* rearranged form of amorphous SiO2 with OH, then modified (added HCl: 0.7 per nm²), recoil ejection of HCl from the surface, kick along the outward normal to the group HCl as a whole, which has no covalent bonds to the surface and whose Cl lies 0.22 Å below the highest atom, 1.45 nm² cell at 0 K: r2SCAN+rVV10 on r2SCAN geometries (remark: not checked against measurements; a learned potential made the glass) frozen-atom removal energy (to take neutral HCl far away with every atom frozen) 0.58 eV
* near-interface V_O, amorphous Al2O3 on 1L MoS2, at a depth of 1.5 Å in amorphous Al2O3 from interface 1: HISS (remark: one site in one model; one charge is only metastable; the same calculation in HSE06 missed its lab check) transition level above valence band of monolayer MoS2 (+1/0) 2.48 eV
* monolayer TiOF2 in the NbOI2 structure, high-symmetry nonpolar form, relaxed lattice: LDA (remark: not checked against measurements; the polar form is unstable) energy relative to the polar form 69.07 meV per 8-atom cell
* hydroxylated cubic bixbyite In2O3(111) (3.4 bridging OH/nm²), surface O atom (bonded to 2 In, and to Si of the adsorbate; level with the adsorbate-free surface's top heavy atom) beside the adsorbed product of the step O-H* + SiH(NMe2)3 → O-SiH(NMe2)2* + HNMe2, 0.56 nm⁻² coverage: PBEsol ΔSCF on r2SCAN+rVV10 geometries (remark: its lab check passed, but had no case like this; the product may have lower forms) core-level O 1s binding energy (from the vacuum level of the adsorbate-free surface, calibrated to one measured line) 534.98 eV, core-level O 1s binding-energy shift (relative to the substrate's own line) 0.92 eV
* zircon (ZrSiO4), vanadium dopant on a Zr site: r2SCAN distance from the V atom to its nearest neighbour, O (charge -1) 2.03 Å, displacement of the V atom from the lattice site (charge -1) 0.19 Å, distance from the V atom to its nearest neighbour, O (charge -2) 2.12 Å, displacement of the V atom from the lattice site (charge -2) 0.31 Å
* initially clean bixbyite Y2O3(111) after adsorption of 9.3 HBr/nm², cell area 1.94 nm²: r2SCAN+rVV10 (remark: a rebuilt layer, which a real surface needn't reach) mean Bader charge before the modification (surface O bonded to 1 H of the added atoms) -1.45 e, mean Bader charge after the modification (surface O bonded to 1 H of the added atoms) -1.37 e, mean length of the intact back bonds to Y before the modification (surface O bonded to 1 H of the added atoms) 2.229 Å, mean length of the intact back bonds to Y after the modification (surface O bonded to 1 H of the added atoms) 2.383 Å
* In interface diffusion at the Cu(111) ∥ β-Si3N4(0001) CSL interface, 9:1 surface unit cells, twist angle 0°, in-plane strain in Si3N4 of -0.3% and -0.3%: PBEsol (remark: the same calculation in r2SCAN missed its lab check; an idealized interface) energy of the substitutional In above the most stable state of In there 0.00 eV, energy of the pair of substitutional In and a vacancy on Cu sites above the most stable state of In there 0.30 eV, energy of the In interstitial or interstitialcy above the most stable state of In there 0.64 eV
* amorphous oxide of In and Ga in the atomic ratio 3:1, O atom (bonded to 4 In; 2.91 Å from the defect) at interstitial H (charge -1; as H on metal; nearest metals In at 1.8 Å, In at 1.9 Å, Ga at 2.8 Å, In at 3.1 Å and In at 3.4 Å): r2SCAN (remark: such values missed their lab check; a learned potential made the glass; usually not the lowest form at this charge) quadrupole coupling C_Q of ¹⁷O 2.51 MHz, field-gradient asymmetry η 0.36
* BN (F-43m, No. 216), O–C complex (O_{N}–C_{B}), ground-state configuration in each charge state: r2SCAN (remark: not checked against measurements) transition level above valence band (+1/0) 3.67 eV, pressure coefficient of the transition level's height above the valence band (+1/0) 2 meV/GPa, pressure coefficient of the transition level's depth below the conduction band (+1/0) 1 meV/GPa
* bare, unpassivated (001) surface of the C54 polymorph of TiSi2, Cl atom (in CH3AlCl2; bonded to Al, and to Ti of the surface; one of 2 alike) of reacted AlMeCl2 (inserted into a surface bond), 0.64 nm⁻² coverage: PBEsol ΔSCF on r2SCAN+rVV10 geometries (remark: not checked against measurements; the thin slab distorts; the surface is metastable, as it has a lower form; other products may be lower) core-level Cl 2p3/2 binding-energy shift (relative to Cl bonded to Al in gaseous AlMeCl2, after adding the adsorbate-free surface's work function) -2.85 eV
* β-Ga2O3 (C2/m, No. 12), O–In complex (O_{i}–In_{Ga}), charge -1, spin 1/2, on the Ga site with 6 O at a mean 2.00 Å, about C1 symmetry, nucleus: Ga with 6 O at 1.92 to 2.13 Å, 2.68 Å from the atom with the most spin: DD-PBE0 on HSE06 geometries (remark: this charge is never the stable one) quadrupole coupling eQVzz/h of ⁶⁹Ga 18.7 MHz, net spin on the atom (in its Voronoi cell) -0.004 electrons
* hydroxylated monoclinic ZrO2(-111), with 4.5 bridging OH per nm², surface O atom (bonded to H and Zr, and to In of the adsorbate; 0.4 Å above the adsorbate-free surface's top heavy atom) beside intact adsorbed InMe3, coverage 0.75 per nm²: r2SCAN on r2SCAN+rVV10 geometries (remark: a bond of the surface opens) Bader charge of O (ground state) -1.31 e, Bader charge of O (with the core hole, counting its charge) -0.81 e
* Si dangling bond (backed by three Si) with added O near the nitrided SiO2/Si(001) interface, Si side of interface 1, d = 1.4 Å: HSE06 (remark: one site in one model; the site was built around H, so may be tight; a lower structure may be missing; the passivant also bonds to other atoms; not checked against measurements) binding energy (positive if bound) relative to a free O atom (charge -1 before and after) 5.96 eV, binding energy (positive if bound) relative to a free O atom (Fermi level at the CBM of Si) 5.96 eV
* gaseous SeCl(OiPr), name: chloro(isopropoxo)selenium: binary-encounter-Bethe (BEB) theory on G0W0 levels//ωB97X-D3(BJ) (remark: not checked against measurements) total electron-impact ionization cross section at 70 eV 17.9 Å², total electron-impact ionization cross section at 100 eV 17.3 Å², total electron-impact ionization cross section at 200 eV 13.5 Å², total electron-impact ionization cross section at 500 eV 7.87 Å², total electron-impact ionization cross section at 1000 eV 4.75 Å²
* amorphous multicomponent oxide with In, Ga and Zn cations in a mole ratio of 1:4:1, Ga atom (neighbours O at 1.90, 1.95, 1.95 and 2.04 Å; H at 1.70 Å; nearest metal Zn at 2.84 Å; 1.7 Å from the defect) at an O vacancy holding one H (charge +1; as H on metal; the missing O was bonded to 1 In, 1 Ga and 1 Zn; nearest metals Ga at 2.1 Å, Zn at 2.1 Å, In at 2.7 Å, Ga at 2.7 Å and Zn at 3.1 Å): LAK on r2SCAN geometries (remark: such values missed their lab check; a learned potential made the glass) quadrupole coupling C_Q of ⁷¹Ga 12.9 MHz, field-gradient asymmetry η 0.87
* otherwise H-terminated Ge(001)-(2×1), reaction PH2C(CH3)3(g) → PH2* + C(CH3)3* (dissociative adsorption) at the two atoms of one dimer (bare Ge and bare Ge), surface supercell of 2.56 nm²: RPBE//r2SCAN+rVV10 (remark: not checked against measurements) adsorption energy before reaction (negative if bound) -0.49 eV, reaction energy (from the separated reactants to the product) -0.74 eV
* gas-phase dissociation SeMe(OSiMe3)⁻ → Se(OSiMe3) + CH3⁻: ωB97M-V//ωB97X-D3(BJ) (remark: not checked against measurements) dissociation energy at 0 K 3.22 eV
* amorphous oxide of In and Ga in the atomic ratio 1:2, O atom (bonded to 1 In and 2 Ga; 3.34 Å from the defect) at an O vacancy holding two H (charge +2; as one H on metal and a hydroxyl; the missing O was bonded to 1 In and 2 Ga; nearest metals Ga at 1.9 Å, In at 2.2 Å, Ga at 2.5 Å, Ga at 2.8 Å and Ga at 3.6 Å): HSE06 on r2SCAN geometries (remark: such values missed their lab check; a learned potential made the glass; the sign means little, as η is near 1) quadrupole coupling C_Q of ¹⁷O 5.44 MHz
* amorphous oxide of Ga and Zn in the atomic ratio 5:1, Ga atom (bonded to 4 O; 3.39 Å from the defect) at interstitial H (charge -1; as H on metal; nearest metals Ga at 1.7 Å, Zn at 1.7 Å, Ga at 3.0 Å, Ga at 3.1 Å and Ga at 3.2 Å): LAK on r2SCAN geometries (remark: such values missed their lab check; a learned potential made the glass; usually not the lowest form at this charge; includes a lasting rearrangement of the glass) quadrupole coupling C_Q of ⁷¹Ga -21.7 MHz
* gas-phase dissociative electron attachment e⁻ + GaMe2(tBu) → GaMe(tBu)⁻ + CH3: CCSD(T)//ωB97X-D3(BJ) (remark: not checked against measurements) thermochemical threshold energy at 0 K 2.02 eV
* InGaZnO4 in the amorphous state, O atom (bonded to 1 In, 1 Ga and 2 Zn; 2.69 Å from the defect) at an O vacancy with one H 2.3 Å away (charge -1; as H on metal; the missing O was bonded to 1 In and 2 Ga; the metals nearest to the vacant site are Ga at 1.5 Å, Zn at 1.6 Å, Zn at 2.3 Å, Ga at 2.5 Å and Ga at 3.0 Å): LAK on r2SCAN geometries (remark: such values missed their lab check; a learned potential made the glass; metals trap two of the electrons, and in HSE06 such forms are almost never as stable as charge +1) quadrupole coupling C_Q of ¹⁷O -2.33 MHz
* protolytic cleavage of a ligand from WF6 by CH3C(O)OH yielding W(CH3C(O)O)F5 and HF in the gas phase: ωB97M-V//ωB97X-D3(BJ) (ωB97X-V for some structures) Eckart tunneling factor at the highest transition state (100 °C) 1, Eckart tunneling factor at the highest transition state (200 °C) 1, Eckart tunneling factor at the highest transition state (300 °C) 1, Eckart tunneling factor at the highest transition state (400 °C) 1
* baddeleyite-type HfO2, Sr–C complex (Sr_{Hf}–C_{O}), charge -1, spin 1/2, on the O site with 3 Hf at a mean 2.08 Å, about C1 symmetry, nucleus: O with 3 Hf at 2.04 to 2.15 Å, 2.71 Å from the atom with the most spin: HSE06 (remark: the sign means little, as η is near 1) quadrupole coupling eQVzz/h of ¹⁷O 0.75 MHz, field-gradient asymmetry η 0.99
* AuAl2 intermetallic (Fm-3m, No. 225), vacancy-assisted Os migration, Al-substitutional, in a pair with V_Al, rich limits at Δμ_i = 0 or zero vacancy formation energy, whichever is reached first, without other compounds: r2SCAN (remark: this method missed its lab check; diffusion in real samples may be far faster) activation energy of diffusion with equilibrium vacancies (Au-rich) 2.16 eV, activation energy of diffusion with equilibrium vacancies (Al-rich) 2.89 eV